Ni2CuAl3 (space group P3m1, #156)
functional: EAM (force field)
remark: doubtful: it relaxed to a cell whose proportions differ from the given one's by over 8%; without LO-TO splitting
highest zone-center phonon: 298 cm⁻¹